HSE06 gives Sr(Hf)–C(O) in monoclinic HfO2 [#14] (charge -1, spin 1/2, on the O site with 3 Hf at a mean 2.08 Å, about C1 symmetry, nucleus: Hf with 7 O at 2.04 to 2.23 Å, 3.11 Å from the atom with the most spin) a site spin magnetisation (Voronoi-cell integration) of 0.009 electrons, an integrated s spin density inside the atomic PAW sphere of 0.001 electrons, a p contribution to the site's PAW-sphere spin magnetisation of 0.001 electrons and a d-orbital spin population in the atom's PAW sphere of 0.008 electrons.
PBEsol gives the band of the bend of OH bonded to Hf (the higher in wavenumber of 2 such; one mode per cell) at the reacting site after the step Hf-O-H* + SiMe3(NMe2) → Hf-O-SiMe3* + HNMe2 (earlier: HfCl4 binds at O-H and loses Cl as HCl, then H2O replaces the grafted group's Cl with OH, releasing HCl (three times)) on α-cristobalite SiO2(101) surface with 4.9 single silanol groups per nm² (1.6 nm² cell) (remark: not checked against measurements; another conformer than in r2SCAN+rVV10; a dipole slope is far from the other methods'; the product may have lower forms; less sure, as it couples to atoms that were held) an infrared band strength per cell for out-of-plane polarisation of 3.1 km/mol.